- orthorhombic CdSiN2 (space group Pna21, #33): G0W0@r2SCAN, before the exciton computed G0W0 band gap without excitonic effects 3.09 eV
- triclinic Ca5TiSn4B10O30 (space group P-1, #2): HSE computed Eg 5.0 eV
- scheelite-type VLuO4 (space group I41/a, #88), (0 0 1) facet: the study of adsorption in HSE06+D4 (starting from r2SCAN's structures) adsorption energy ΔE_H calculated with HSE06+D4 -0.46 eV
- orthorhombic Ti3HfC4 (space group Cmmm, #65): r²SCAN theoretical density 7.14 g/cm³, signed distance to the hull of all other phases (positive above) 42 meV atom⁻¹, cohesive energy Ec 7.32 eV/atom, DOS at the Fermi level 0.13 per eV per atom
- Ag2CdSiTe4 (space group I-4): HSE computed Eg 1.5 eV
- monoclinic SnHgCu2Se3S (space group Cm, #8), sodium at an interstitial site (Na_i): the study of a defect (r2SCAN, against HSE06's band edges) defect formation energy E_f (EF at midgap, most favorable chemical potentials) 0.92 eV, midgap interstitial formation energy E_form relative to the elemental phase -0.93 eV
- monoclinic ZnCu2SiSeS3 (space group Pc, #7): HSE computed Eg 2.7 eV
- hexagonal AlTa2TiC2 (space group P63/mmc, #194): r²SCAN elastic shear modulus 152 GPa, Young's modulus 369 GPa
- hexagonal TiZnN2 (space group P63/mmc, #194): HSE computed smallest direct band-gap energy Eg,dir 1.84 eV
- TbVO3 (space group Pnma): r2SCAN+U surface oxygen vacancy formation energy 5.68 eV
- hexagonal AlTi4SiN2 (space group P-6m2, #187): r²SCAN bulk modulus B0 178 GPa
- tetragonal FeLaB (space group P4/nmm, #129): r2SCAN+rVV10 ΔEf -0.2 eV/atom
- CaHPO4 (space group P1): r²SCAN theoretical density 2.92 g/cm³, signed distance to the hull of all other phases (positive above) -7 meV atom⁻¹, cohesive energy Ec 5.33 eV/atom [lab value: CaHPO4 (monetite, P-1): density = 2.924 g/cm³ (calculated from X-ray cell)]
- orthorhombic Ni6NbSc (space group Pmm2, #25): MS2 theoretical density 8.33 g/cm³, DOS at the Fermi level 0.51 per eV per atom
- tetragonal CdHgMg2Se4 (space group I-4, #82): HSE computed smallest direct band-gap energy Eg,dir 2.09 eV, computed SOC-corrected band gap 1.97 eV
- monoclinic SnTi15Ca8O40 (space group Cm, #8): r2SCANh ΔEf -3.3 eV/atom
- hexagonal Zr3C2Sb (space group P63/mmc, #194): r²SCAN elastic shear modulus 86 GPa, Young's modulus 220 GPa
- orthorhombic Co5Fe2Si (space group Pbam, #55): r²SCAN bulk modulus B0 200 GPa
- YCu2Ga3 (space group C2/m), (51-1) surface: r2SCAN+rVV10 electron work function 4.2 eV
- trigonal AlCo3Mn2 (space group P-3m1, #164), (10-12) facet, slab: large: RPBE adsorption energy of atomic carbon at the GGA-RPBE level 1.068 eV, RPBE-calculated adsorption energy E_ads for CH3 0.36 eV, RPBE adsorption energy of C relative to that of CH3 0.71 eV
- monoclinic CrAgP2S6 (space group C2/c, #15): r2SCAN+rVV10 maximum magnetic moment on an individual atom 2.80 Bohr magnetons, μ0M 0.00 T, energy of the lowest non-ferromagnetic order relative to the ferromagnetic state -1 meV per magnetic atom
- tetragonal Al5Cu (space group P4/mmm, #123): r²SCAN Fermi velocity (RMS average) 12.45 10⁵ m/s, ħω_p,a 10.15 eV, plasma frequency along the b axis 10.15 eV, plasma frequency ωp along c 8.82 eV
- orthorhombic PbS (space group Cmcm, #63): HSE computed smallest direct band-gap energy Eg,dir 1.61 eV, computed SOC-corrected band gap 1.22 eV [lab value: PbS (phase not stated): band gap = 0.41 eV (bulk crystal); PbS (rocksalt, Fm-3m): smallest direct gap = 0.41 eV (300 K, direct)]
- rhombohedral ZrHfN2 (space group R-3m, #166), hydrogen at an interstitial site (H_i): r²SCAN binding energy (BE) of one additional H atom -1.32 eV, change in cell volume induced by one extra hydrogen atom 3.2 Å^3, net cell magnetic moment change ΔM for one added H atom 0.00 Bohr magnetons